Computed values

acidic Si-O hydrolysis of Si(OH)3-OSn(OH)3 (Sn silicate cluster) with H3O⁺(aq) (extra explicit waters: 3, etchant: 1 M, mechanism: associative) was studied in PBE0-D3(BJ)/SMD//B3LYP-D4 (remark: this method missed its lab check; includes the metal's uptake of water; the metal may hold too few waters; forms with a further bridge, which can be much lower, were left out), where its Gibbs energy of the product complex relative to the separated reactants (25 °C) equals -15.8 kJ/mol.

the gas-phase reaction [InF3]2 → 2 InF3 was studied in a collision-limit estimate on ωB97M(2)//PBE0-D3(BJ) (remark: not checked against measurements), where its log10 of an upper bound on the high-pressure rate constant in s⁻¹ (200 °C) equals -3.8, its log10 of an upper bound on the high-pressure rate constant in s⁻¹ (300 °C) equals 0.1 and its log10 of an upper bound on the high-pressure rate constant in s⁻¹ (400 °C) equals 2.8.

Within transition-state theory on r2SCAN+rVV10, MoCl5 adsorbed on a full inhibitor layer of isopropanol (bound by iPrOH → C3H7O* + ½ H2; 4.0 per nm²) on bare (110) face of tungsten (1.48 nm² periodic slab, gas held at 10 Pa) (remark: not checked against measurements; the inhibitors move aside, over an unknown barrier; with estimated vibrations) is found to have a log10 of the equilibrium fractional coverage by the intact molecule, ignoring reactions (400 °C) of 0.0.

Within DFT (r2SCAN), Cu_i in amorphous TiN (initially placed in the largest voids and relaxed, averaged over sites) (remark: a learned potential made the glass) is found to have a Bader charge of Cu (at rest) of 0.11 e, a Bader volume of Cu (at rest) of 12.7 Å³, a magnetic moment of Cu (at rest) of 0.0 μB and a distance from Cu to its nearest atom (at rest) of 1.94 Å.

The reaction Si-O + H2 → Si-H + H-O of one molecule with one Si-O bond in low-k organosilicate glass (SiCOH) with a 2:3 CH3:Si ratio (Si27C18O45H54 supercell) (at the transition state for one 1.63 Å bond selected for low TS energy, attacked Si coordinated to 3 O and 1 C, leaving O to 2 Si at 134° to that bond) was studied in r2SCAN+rVV10 (remark: the glass is a bond-switching model), where its imaginary wavenumber with the rest of the glass held still equals 830 cm-1, its distance from the attacked Si to the leaving O equals 1.84 Å, its distance from the attacked Si to the molecule's attacking H equals 1.70 Å, its distance from the molecule's attacking H to the transferred H equals 1.23 Å and its distance from the leaving O to the transferred H equals 1.08 Å.

Within LAK ΔSCF on r2SCAN geometries, a Ga atom (neighbours O at 1.89, 1.91, 1.92, 1.94 and 2.20 Å; nearest metal Ga at 3.00 Å; 2.07 Å from the defect) at an O vacancy (charge +2; the missing O was bonded to 1 In and 2 Ga; nearest metals Ga at 2.1 Å, Ga at 2.3 Å, Ga at 2.5 Å, In at 2.9 Å and Ga at 2.9 Å) in amorphous multicomponent oxide with In, Ga and Zn cations in a mole ratio of 1:4:1 (remark: not checked against measurements; a learned potential made the glass; without the cell's charged background, about 0.2 eV higher per unit of positive charge) is found to have a core-level Ga 2p binding-energy shift (relative to its element's mean in the defect-free film) of 0.82 eV.

Within r2SCAN ΔSCF, a metal with a share of the trapped electrons at an O vacancy holding one H (charge -1; with two electrons trapped on metals) in amorphous multicomponent oxide with In, Ga and Zn cations in a mole ratio of 1:3:2 (remark: not checked against measurements; a learned potential made the glass; without the cell's charged background, about 0.2 eV higher per unit of positive charge; some sites may ionize in a larger cell; some sites aren't minima in HSE06; some sites include a lasting rearrangement of the glass; most sites are probably less stable than at charge +1) is found to have a core-level Ga 2p binding-energy shift (relative to its element's mean in the defect-free film, mean over 14 sites where that is Ga) of -0.57 eV, a core-level Ga 2p binding-energy shift (relative to its element's mean in the defect-free film, lowest of 14 sites where that is Ga) of -1.29 eV and a core-level Ga 2p binding-energy shift (relative to its element's mean in the defect-free film, highest of 14 sites where that is Ga) of 0.08 eV.

B at the Ir(111)/3C-SiC(111) coincidence interface with Si-terminated SiC (most stable site, solute coverage 1 atom per 0.77 nm², 4:3 coincidence cell, 30° rotation, SiC strained 1.9% and 1.9%) was studied in DFT (r2SCAN) (remark: an idealized interface, with no sites tried inside the SiC), where its shortest B-C distance from the solute equals 1.58 Å, its shortest B-Ir distance from the solute equals 2.09 Å, its shortest B-Si distance from the solute equals 2.16 Å, its Bader charge of the B solute equals 0.71 e and its Voronoi volume of the B solute equals 8.6 Å³.

Within RPBE + Boltzmann transport, LiPt (space group P-6m2) (remark: the same calculation in r2SCAN missed its lab check) is found to have an electron mean free path at 295 K, as ρλ over the phonon-limited resistivity (along a) of 20.5 nm, an electron mean free path at 295 K, as ρλ over the phonon-limited resistivity (along c) of 28.0 nm, a current-weighted electron mean free path at 295 K (along a) of 21.8 nm and a current-weighted electron mean free path at 295 K (along c) of 28.9 nm.

Within DFT (r2SCAN), CdTe (space group F-43m) (under [100] uniaxial tensile stress) (remark: past the first instability in r2SCAN) is found to have a shortest Cd-Te distance (among the unstrained crystal's neighbours, at the highest stress) of 3.12 Å and a longest Cd-Te distance (among the unstrained crystal's neighbours, at the highest stress) of 3.12 Å.

Within transition-state theory on r2SCAN+rVV10, the reaction O-H* + HfCl4 → O-HfCl3* + HCl at a full inhibitor layer of bis(dimethylamino)dimethylsilane (bound by SiMe2(NMe2)2 + H* → SiC4H12N* + C2H7N; 1.4 per nm²), less one molecule per cell, on Cu2O(100) with 5.6 bridging OH per nm² (a model of copper's native oxide) (1.43 nm² cell, gas at 10 Pa) (remark: not checked against measurements; from a constrained structure, not a true saddle; the true top may be higher; with estimated vibrations) is found to have a log10 of the prefactor of the reaction from the adsorbed state in s⁻¹ (250 °C) of 13.1 and a log10 of the reaction probability per collision (250 °C) of 0.0.

gaseous Cd(OH) (name: hydroxocadmium) was studied in ωB97M-V without VV10//ωB97X-D3(BJ), where its dipole moment equals 2.52 D.

An O atom (bonded to 2 Ga and 1 Zn; 2.08 Å from the defect) at interstitial H (charge -1; as a hydroxyl; nearest metals Zn at 2.5 Å, In at 2.7 Å, Ga at 2.9 Å, In at 3.0 Å and In at 3.0 Å) in non-crystalline InGaZnO4 formed by cooling at 270 kelvin per picosecond was studied in HSE06 on r2SCAN geometries (remark: such values missed their lab check; a learned potential made the glass; it may ionize in a larger cell; metals trap two of the electrons, and in HSE06 such forms are almost never as stable as charge +1), where its quadrupole coupling C_Q of ¹⁷O equals 5.28 MHz.

the SnS-type SnTe monolayer (biaxially strained by -1%, initialized in a polar state and then relaxed) was studied in DFT (PBEsol) (remark: not checked against measurements; it has no polar well), where its valence band maximum relative to the vacuum above equals -3.853 eV and its conduction band minimum relative to the vacuum above equals -3.373 eV.

Within r2SCAN-D4//rev-vdW-DF2, solid Al(C9H22N3Si)(Me)2 (C9H22N3Si has SMILES [CH2-][Si](C)(C)C1N(C)CN(C)CN1C) (molecular crystal, space group P21/c, Z = 4 in the primitive cell) (remark: the same calculation in rev-vdW-DF2 missed its lab check on differences between like compounds) is found to have a static sublimation energy (no vibrations) of 103.9 kJ/mol, a sublimation enthalpy at 298 K (estimated as the static energy minus 2RT) of 99.0 kJ/mol and a D4 dispersion part of the static sublimation energy of 62.9 kJ/mol.

Within DLPNO-CCSD(T)/CBS//B3LYP-D4 plus ωB97M-V/SMD solvation, the aqueous cleavage of the Si-N bond of SiF3-N(SiH3)2 (a cluster model of silicon nitride) by water (3 further explicit waters, in pure water, associative path) (remark: this method missed its lab check; ωB97M-V's Si-N barriers are far below those from measured etch rates) is found to have a Gibbs energy barrier at 25 °C (largest rise from the reactants or any minimum reached first) of 45.9 kJ/mol and a log10 of the Eyring rate per bond in s⁻¹ (25 °C, in pure water) of 4.7.